Crystal  Space group  Method  Cell volume per atom [Å3/atom]
ScSi  Pnma  PET-OMAD-S (machine-learned potential)  17.6